triclinic Cd2MgZn3Se6 (P1, no. 1) | MACE-MPA-0 (machine-learned potential) | shear modulus (Hill average) 18.82 GPa | Young's modulus (Hill average) 49.90 GPa | Poisson's ratio (Hill average) 0.326 | longitudinal speed of sound in a polycrystal 3.878 km/s | transverse speed of sound in a polycrystal 1.973 km/s | elastic Debye temperature 221.3 K
triclinic In3AuO6 (P-1, no. 2) | r2SCAN | hole mass (harmonic mean over directions) 1.212 m_e | highest zone-centre vibration of the computed cell 648.0 cm⁻¹
tetragonal MgCdGe2P4 (I-4, no. 82), on the lattice of MgCdSi2P4 | r2SCAN (remark: without LO-TO splitting) | top optical phonon 414 cm-1
monoclinic Mg2Cd2Zn2SO5 (C2, no. 5) | r2SCAN+D4 (remark: doubtful) | mean electronic relative permittivity 4.521 | long-wavelength refractive index (mean over directions) 2.126
cristobalite-type boron arsenate (I-4, no. 82), +2.4% biaxial strain in the (110) plane | r2SCAN | energy relative to the unstrained cell 4.870 meV/atom | mean in-plane stress, positive in tension 3.189 GPa
Cs2TlInBr4 (P2/m) | r2SCAN (remark: doubtful) | hole mass (harmonic mean over directions) 1.466 m_e
Mg2Ga3AlO8 (R3m) | PET-OMAD-S (machine-learned potential) | volume 10 Å³/atom
hexagonal SnGe (P-6m2, no. 187), -3% uniaxial strain along [0001] | r2SCAN | volume 28 Å³/atom